Computed values

We ran r²SCAN on Rh$_{3}$InSnSe$_{2}$ (space group R-3m, No. 166) and found that its electric field gradient V$_{zz}$ at Sn is -27.5 ×10²¹ V/m², its asymmetry parameter η of the Sn EFG tensor is 0.00, its electric field gradient V$_{zz}$ at Se is -10.2 ×10²¹ V/m² and its asymmetry parameter η of the Se EFG tensor is 0.00. When LaRh$_{2}$SnP (space group P4/nmm, No. 129) is calculated with r²SCAN, the electric field gradient V$_{zz}$ at P is -2.73 ×10²¹ V/m² and the asymmetry parameter η of the P EFG tensor is 0.00.